DFT results

compound  space group  case  method  remark  result
α-Ti  -  substitutional Hf dopant, 2.78% Hf  GGA-PBEsol  -  average DOS within approximately ±0.4 eV of the Fermi level 1.195 states/eV per atom
intermetallic Pt₂Al₃  P3̄m1  under -0.8% of biaxial strain in the (0001) plane  vdW-DF-cx  -  average DOS within approximately ±0.4 eV of the Fermi level 0.185 states/eV per atom
InGaAlAsSb2  C222  -  DFT-LDA  -  average DOS within approximately ±0.4 eV of the Fermi level 0.387 states/eV per atom
hafnium zirconium nitride HfZr₄N₅  I4/m  -  GGA-PBEsol  -  average DOS within approximately ±0.4 eV of the Fermi level 0.324 states/eV per atom
intermetallic Fe₃PdPt₃Ni₅  Pmmm  Cu at the Ni position (site 1 of 3), 10% Cu  GGA-PBE  -  average DOS within approximately ±0.4 eV of the Fermi level 0.882 states/eV per atom; spin polarisation in the vicinity of the Fermi level -49.49 %; net magnetic moment of the simulation cell (spin only) 26.98 μB; maximum atom-resolved spin moment 3.075 μB
L11 CuPt  -  -  GGA-PBEsol  -  average DOS within approximately ±0.4 eV of the Fermi level 0.528 states/eV per atom
niobium antimonide Nb₃Sb  P4₂/mmc  Ti at the Nb position (site 2 of 2), under -1.6% of biaxial strain in the (001) plane, 4.17% Ti  DFT-LDA  doubtful  average DOS within approximately ±0.4 eV of the Fermi level 0.635 states/eV per atom
intermetallic NiAl₃  Cmmm  neutral Ni vacancy, 48-atom cell  GGA-PBEsol  -  average DOS within approximately ±0.4 eV of the Fermi level 0.408 states/eV per atom
intermetallic TiNbAl₆  C2/m  In at the Al position (next to 8 Al, 1 Nb and 3 Ti), 1 in 18  PW91  -  average DOS within approximately ±0.4 eV of the Fermi level 0.328 states/eV per atom
L10 PdZn  P4/mmm  Pt at the Pd position, 1 in 16  r2SCAN meta-GGA  -  average DOS within approximately ±0.4 eV of the Fermi level 0.233 states/eV per atom
intermetallic PtBi₂  I4/mmm  -  GGA-PBEsol  -  average DOS within approximately ±0.4 eV of the Fermi level 0.392 states/eV per atom
intermetallic Li₂Ag₃Au₃  P6̄m2  -  LAK  -  average DOS within approximately ±0.4 eV of the Fermi level 0.268 states/eV per atom
GeSi₃TaTi₃  Pmm2  -  r2SCAN meta-GGA  -  average DOS within approximately ±0.4 eV of the Fermi level 0.523 states/eV per atom
intermetallic HfAl₃  Fmmm  -  SCAN  -  average DOS within approximately ±0.4 eV of the Fermi level 0.290 states/eV per atom
body-centered cubic K  -  -  LDA (VWN)  -  average DOS within approximately ±0.4 eV of the Fermi level 0.756 states/eV per atom
B2 AgSc  -  -  revPBE  -  average DOS within approximately ±0.4 eV of the Fermi level 0.973 states/eV per atom
Ga₄NP₃  P4̄3m  -  GGA-PBE  doubtful  average DOS within approximately ±0.4 eV of the Fermi level 0.041 states/eV per atom
HfSnTe2Se2  -  sheet  RPBE  -  average DOS within approximately ±0.4 eV of the Fermi level 0.312 states/eV per atom
L12 Mg₃Sn  -  -  r2SCAN meta-GGA  doubtful  average DOS within approximately ±0.4 eV of the Fermi level 0.400 states/eV per atom
vanadium tungsten nitride VW₂N₃  Amm2  -  r2SCAN meta-GGA  -  average DOS within approximately ±0.4 eV of the Fermi level 0.481 states/eV per atom
AgAl6  C2/m  Pb substituting for Al (next to 2 Ag and 10 Al), 16.7% Pb  GGA-PBEsol  -  average DOS within approximately ±0.4 eV of the Fermi level 0.395 states/eV per atom
strontium niobium oxide SrNbO₃  C2/m  -  DFT-LDA  -  average DOS within approximately ±0.4 eV of the Fermi level 0.243 states/eV per atom
B2 AuZn  Pm3̄m  neutral Au vacancy, 32-atom cell  r2SCAN meta-GGA  -  average DOS within approximately ±0.4 eV of the Fermi level 0.233 states/eV per atom
α-AlC₂Ti₃  -  Zr at the Ti position (3-fold site), 1 in 24  r2SCAN meta-GGA  -  average DOS within approximately ±0.4 eV of the Fermi level 0.297 states/eV per atom